DFT results

With rev-vdW-DF2, we obtain for Al(CH3)F on Al/Ni-terminated NiAl(110) a d(Al_ads–Ni_surf), shortest of 2.46 Å, a nearest-neighbour distance from adsorbate Al to surface Al of 2.75 Å, a d(F_ads–Al_surf), shortest of 1.93 Å, an Al-C bond length of the adsorbed species of 1.95 Å, a C-H bond length of the adsorbed species of 1.10 Å and an Al-F bond length of the adsorbed species of 1.82 Å.